Calculated properties

Calculations on hexagonal Ta$_{4}$AlC$_{3}$(0001) covered by cubic YZn(100) with r2SCAN+rVV10 yield a separation work of 3.71 J/m², a minimum distance across the interface d$_{min}$ of 2.53 Å and a ΔΦ (YZn relative to Ta$_{4}$AlC$_{3}$) of -0.60 eV.
Calculations on orthorhombic KNbO$_{3}$(100) covered by hexagonal Dy(10$\bar{1}$0) with r2SCAN+rVV10 (remark: this method failed a lab check: work of separation) yield a separation work of 2.20 J/m².
Calculations on a film of Y$_{2}$Au on GaAs(001) with r2SCAN with HSE06 band edges (remark: this method failed its lab check) yield a Schottky barrier Φ$_{n}$ of 0.14 eV and a Schottky barrier Φ$_{p}$ of 1.08 eV.
Calculations on Hf2Ni on ZnO(0001) with r2SCAN with HSE06 band edges (remark: this method failed its lab check) yield a Schottky barrier Φ$_{n}$ of -0.14 eV and a Schottky barrier Φ$_{p}$ of 2.64 eV.
With r2SCAN+rVV10, we obtain for hexagonal LaGa$_{2}$(10$\bar{1}$1) covered by cubic LaPb$_{3}$(110) a separation work of 1.41 J/m², a minimum distance across the interface d$_{min}$ of 2.75 Å and a ΔΦ (LaPb$_{3}$ relative to LaGa$_{2}$) of 0.20 eV.
With r2SCAN+rVV10, we obtain for Pt3Sn(111) on ZrO2(210) (polar orthorhombic hafnia structure) an interfacial distance of 2.07 Å.
Calculations on orthorhombic SrGd$_{2}$O$_{4}$(001) covered by cubic Cu(110) with r2SCAN+rVV10 (remark: this method failed a lab check: work of separation) yield a separation work of 1.31 J/m².
Calculations on Pca21 ZrO2(110) on P21/c As2Se3(010) with r2SCAN+rVV10 yield a separation work of 0.45 J/m², a minimum distance across the interface d$_{min}$ of 1.92 Å and an interfacial dipole of -0.39 eV.